crystal	system	method	remark	nuclear quadrupole coupling constant C_Q of ¹⁷O [MHz]	EFG tensor asymmetry
amorphous InGaZnO4 of low density (4.75 g/cm³)	O atom (bonded to 1 In, 1 Ga and 2 Zn; 3.41 Å from the defect) at an O vacancy (charge 0; the missing O was bonded to 1 Ga and 2 Zn; nearest metals Ga at 1.5 Å, Zn at 1.7 Å, Zn at 2.8 Å, In at 3.1 Å and Ga at 3.6 Å)	DFT-r2SCAN	such values missed their lab check; a learned potential made the glass	2.80	0.47